First-principles data

At the r²SCAN+rVV10//rev-vdW-DF2 level, the reaction NiCp2(g) + 1/3 (CH3)2NNH2(g) → Ni(s) + 2 CpH(g) + 2/3 HCN(g) (remark: this method missed its lab check, putting depositions too far uphill) shows an electronic reaction energy of 0.60 eV, a reaction free energy with each gas at 1 bar (200 °C) of -0.51 eV, a reaction free energy with each gas at 1 bar (300 °C) of -0.72 eV and a reaction free energy with each gas at 1 bar (400 °C) of -0.92 eV.